DFT results

Rb2Li2GeO4 (010) (P-1), top layer O, then Rb, from the bulk band edges; r2SCAN meta-GGA; electron affinity -0.3 eV